Simulation summary

4H-silicon carbide (space group P63mc, #186), S at the C position paired with the C vacancy, 4H polytype, charge +1, spin 1/2, on the hexagonal site of C and the quasi-cubic site of C, about Cs symmetry, nucleus: Si with 4 C at 1.88 to 1.91 Å, 3.1 Å from the atom with the most spin, mean of 2 alike / PBEsol on HSE06 geometries (remark: the isotropic part lacks core polarization) / ²⁹Si isotropic hyperfine coupling constant -10.1 MHz / ²⁹Si dipolar hyperfine coupling T (A∥ = a_iso + 2T) -0.90 MHz
atomic H adsorbed on Al/Cu-terminated η2-CuAl(001) (axes b < c < a) / optB88-vdW//rev-vdW-DF2 (remark: the same calculation in rev-vdW-DF2 missed its lab check) / E_form (ref. H2(g)) -0.26 eV
initially bare Si(111), with adatoms and rest atoms (2×2), after adsorbing 3.9 HF per nm², 1.53 nm² cell / r²SCAN+rVV10 (remark: a rebuilt layer, which a real surface needn't reach; from a provisional projection) / pre-modification mean ICOHP of the Si-Si back bonds that survive, at surface Si that becomes bonded to 1 added H -5.26 eV / ⟨ICOHP⟩ of intact Si–Si backbonds, after modification, surface Si with 1 added H -5.53 eV
2H-MoS2 (space group P63/mmc) with Se replacing 2.08% of the S atoms (7.7×10²⁰ cm⁻³), non-SOC calculation, bulk layered phase, ordered array of charge-neutral dopants, undoped lattice constants from r2SCAN+rVV10 / LAK on r²SCAN+rVV10 geometries (remark: the same calculation in HSE06 missed its lab check) / theoretical change in Eg with doping (host-like valence edge to host-like conduction edge) -0.008 eV
bare GaAs(110), band of the Ga-O stretch of O bonded to Ga and Mo (mixed with the skeletal bend at Mo bonded to As, Cl and two O; skeletal bend at Ga bonded to three As and O; one mode per cell) at the reacting site after the step MoO2Cl2 → MoO2Cl* + Cl*, cell covering 1.4 square nanometres / rev-vdW-DF2 (remark: not checked against measurements; the product may have lower forms) / infrared band strength per cell for out-of-plane polarisation 0.2 km/mol
aqueous cleavage of the Si-B bond of SiF3-BH3⁻ (a cluster model of boron-doped silicon) by F⁻, 3 extra explicit H2O, [etchant] = 1 M, associative pathway / r²SCAN-D4/SMD//B3LYP-D4 (remark: this method missed its lab check; continuum solvation is poor at so high a charge) / relative free energy of the product complex (PC) at 25 °C, with the sum of the isolated reactants set to zero -73.2 kJ mol⁻¹
ZnTe (space group F-43m), Sb on Zn's site, charge +1, no free-carrier scattering, 1e20 defects/cm³ / PBEsol (partly with r²SCAN force constants) + T-matrix and Boltzmann transport (remark: the same calculation in r2SCAN missed its lab check on dopants that give free carriers; the defect's scattering is probably a little low; from a small supercell, whose images affect the defect strongly) / mean phonon scattering rate at 0.5 THz due solely to defect-induced IFC changes 1.2 ns⁻¹ / mean phonon scattering rate at 1 THz due solely to defect-induced IFC changes 150 ns⁻¹ / mean phonon scattering rate at 1.5 THz due solely to defect-induced IFC changes 51 ns⁻¹ / mean phonon scattering rate at 2 THz due solely to defect-induced IFC changes 36 ns⁻¹
amorphous InGaZnO4 with 6.9 OH per nm², surface O atom (bonded to Zn and Ga, and to Zr of the adsorbate; 0.5 Å below the adsorbate-free surface's top heavy atom) beside reacted Zr(NEtMe)4 (turned into C12H33N4Zr (with H from the slab, on Ga and O)), coverage 0.43 per nm² / r²SCAN+rVV10 (remark: one small patch, and a learned potential made the glass; the surface is metastable, as it has a lower form; other products may be lower) / interatomic distance between bonded O and Zn atoms 1.88 Å / interatomic distance between bonded O and Ga atoms 1.96 Å / O(surface)-Zr(adsorbate) bond distance 2.08 Å
reaction Mo(CH2CHCH2)Cp(CO)2* → Mo(CH2CHCH2)Cp(CO)* + CO* on Mo(321) / harmonic transition-state theory on rev-vdW-DF2 (remark: this method missed its lab check on barriers; an adsorbate's ring lies on the surface, and has nearly left its metal) / base-10 logarithm of the forward reaction rate constant in s⁻¹ at 200 °C 8.3 / base-10 logarithm of the forward reaction rate constant in s⁻¹ at 300 °C 9.2 / base-10 logarithm of the forward reaction rate constant in s⁻¹ at 400 °C 9.9 / log10 of the reverse rate coefficient in s⁻¹ per surface site at 300 °C, for unit coverages of the reacting species 1.5
α-Al2O3(0001) hydroxylated to 15.3 bridging OH/nm², reaction O-AlMeCl* + H2O2 → O-AlCl(OMe)* + H2O (oxidant's insertion; following O-H* + AlMe2Cl → O-AlMeCl* + CH4; the grafted Al is bonded to one O and two OH of the surface), calculated in a cell of 1.37 square nanometers / transition-state theory on rev-vdW-DF2//r²SCAN+rVV10 (remark: not checked against measurements; a structure isn't fully relaxed) / log10 of the first-order rate constant in s⁻¹ for barrier crossing from the adsorbed state at 400 °C 9.8
wurtzite GaN (space group P63mc), As on N's site next to Ca on Ga's site, charge +2, spin 1/2, about C1 symmetry, nucleus: Ga with 3 N at 1.91 to 1.93 Å and 1 As at 2.36 Å, 2.36 Å from the atom with the most spin / HSE (remark: the isotropic part lacks core polarization) / principal value of A(⁶⁹Ga) closest to zero 12.6 MHz / ⁶⁹Ga principal hyperfine coupling constant (second largest in magnitude) -22.0 MHz / ⁶⁹Ga principal hyperfine coupling constant (largest in magnitude) -23.3 MHz
O2/α-cristobalite SiO2(101) with 4.9 OCH3 nm⁻², adsorbed as the whole molecule, 0.61 per square nanometre / r²SCAN+rVV10 (remark: at best metastable, as a reacted form is lower in r2SCAN+rVV10) / E_def(surface) 0.04 eV / distortion energy of the adsorbate, E_dist,ads 0.00 eV / adsorbate-slab interaction energy, excluding deformation energies -0.19 eV / nonlocal vdW term of the adsorption energy -0.13 eV / change in zero-point energy upon adsorption 0.02 eV / highest harmonic ν̃ of the adsorbate 1618 cm⁻¹